Q: What does rev-vdW-DF2 give for SiCl₂N(CH₃)₂ on Si-terminated Mo₃Si(110)?
A: The q_ads (Bader) is -0.58 e, the work function change upon adsorption at one adsorbate per 1.35 nm² is -0.22 eV and the highest-frequency harmonic mode of the adsorbate is 3027 cm⁻¹.